DFT results

[r2SCAN on HSE06 geometries] 3C-SiC in F-43m, complex of an aluminum dopant on a silicon site and an aluminum dopant on a silicon site, 3C polytype, charge -1, spin 1/2, about C2v symmetry, nucleus: C with 2 Si at 1.83 Å and 2 Al at 2.01 Å, with the most spin: ∫(ρ↑ − ρ↓) dV over the atom's Voronoi cell = 0.336 electrons
[r2SCAN on HSE06 geometries] zinc-blende GaP in F-43m, complex of an oxygen dopant on a phosphorus site and a zinc dopant on a gallium site, charge -1, spin 1/2, about Cs symmetry, nucleus: P with 4 Ga at 2.35 to 2.39 Å, 2.39 Å from the atom with the most spin (remark: this charge is never the stable one): ∫(ρ↑ − ρ↓) dV over the atom's Voronoi cell = 0.056 electrons
[DD-PBE0 on HSE06 geometries] wurtzite AlN, complex of a germanium dopant on an aluminum site and a scandium dopant on an aluminum site, charge 0, spin 1/2, about C1 symmetry, nucleus: Sc with 4 N at 2.05 to 2.10 Å, part of the defect, 2.86 Å from the atom with the most spin (remark: this charge is never the stable one): ∫(ρ↑ − ρ↓) dV over the atom's Voronoi cell = 0.203 electrons
[PBEsol on HSE06 geometries] α-quartz SiO2 in P3221, complex of a sulfur dopant on an oxygen site and a tin dopant on a silicon site, charge +3, spin 1/2, about C1 symmetry, nucleus: S with 2 O at 1.55 Å, part of the defect and with the most spin: ∫(ρ↑ − ρ↓) dV over the atom's Voronoi cell = 0.594 electrons